Computed values

At the PBEsol level, rhombohedral InLiO$_6$Sn$_2$ (space group #146) shows a theoretical lowest direct bandgap of 1.787 eV. In experiments on unstrained PtS (tetragonal, B17, P42/mmc), the optical gap is 0.8 eV (polycrystal). At the r2SCAN level, PtS (space group P42/mmc) (-4.5% biaxial strain in the (100) plane) shows a theoretical lowest direct bandgap of 0.689 eV. According to revPBE0, PbSnTe2 (space group R3m) has a theoretical lowest direct bandgap of 2.029 eV. At the HSE06 level, tetragonal CdHgS$_2$ (space group #122) shows a theoretical lowest direct bandgap of 1.243 eV. According to r2SCAN, monoclinic Ga$_2$O$_7$Si$_2$ (space group #12) has a theoretical lowest direct bandgap of 4.560 eV. According to CAM-B3LYP, pyrite-type lead(IV) oxide has a theoretical lowest direct bandgap of 2.431 eV and an energy difference ΔE with respect to the Pnnm phase of 69.19 meV/atom. At the GW (G0W0 from HSE06) level, monoclinic AlGaN$_2$ (space group #10) shows a theoretical lowest direct bandgap of 4.280 eV. According to r2SCANh, orthorhombic Na$_3$NbS$_2$Se$_2$ (space group #42) has a theoretical lowest direct bandgap of 2.394 eV. At the HSE06 level, rhombohedral Ga$_2$InN$_4$Sc (space group #166) (+1.2% biaxial strain in the (0001) plane) shows a theoretical lowest direct bandgap of 2.923 eV. At the HSE06 level, LiYS2 (space group I41/amd) shows a theoretical lowest direct bandgap of 2.947 eV. According to r2SCAN, trigonal BaBe$_2$P$_2$ (space group #164) has a theoretical lowest direct bandgap of 0.786 eV. At the HSE06 level, trigonal Al$_3$InP$_4$ (space group #156) shows a theoretical lowest direct bandgap of 2.476 eV. According to LDA+U, cubic Ca$_6$HfO$_8$ (space group #225) has a theoretical lowest direct bandgap of 3.967 eV. According to BEEF-vdW, orthorhombic Ge$_2$N$_2$O (space group #36) (+1% uniaxial strain along [010]) has a theoretical lowest direct bandgap of 2.723 eV. At the HSE06 level, hexagonal BCCs (space group #194) shows a theoretical lowest direct bandgap of 0.763 eV. At the DD-RSH-CAM+SOC level, monoclinic AlSbO$_4$ (aluminum antimonate) (space group #13) shows a theoretical lowest direct bandgap of 5.915 eV.